DFT results

Ga on Hf's site near the interface of amorphous HfO2 on amorphous InGa3Zn2O8, 6.1 Å into the amorphous HfO2 from interface 1, at a site bonded to 7 O by TASK (remark: one site in one model; shallow levels aren't counted; includes a wider rearrangement of the stack; a charge that is stable in HSE06 wasn't tried in r2SCAN) → stable defect charge at EF − EV = 0, with EV that of a-InGa3Zn2O8 2 e, equilibrium defect charge in the n-type limit, EF = EC of amorphous InGa3Zn2O8 -1 e
C on O's site near the interface of amorphous Al2O3 on amorphous InGa3Zn2O8, 5.9 Å into the amorphous InGa3Zn2O8 from interface 1 by TASK (remark: one site in one model; shallow levels aren't counted; includes a wider rearrangement of the stack) → stable defect charge at EF − EV = 0, with EV that of a-InGa3Zn2O8 6 e, equilibrium defect charge in the n-type limit, EF = EC of amorphous InGa3Zn2O8 4 e